Calculated properties

Task: estimate the r²SCAN molecular dynamics result for the recoil ejection of Hf from the surface of pristine HfN(100) (kick along the outward normal to the Hf atom, which has 5 Hf-N bonds to the surface and lies 0.14 Å below the highest atom, 0.82 nm² cell at 0 K, one trajectory after a recoil of 10.5 eV).
Answer: magnetisation integrated within the Hf's atomic spheres at t = 178.86 fs 1.34 μB and magnetisation integrated within the Hf's atomic spheres at t = 226.57 fs 1.41 μB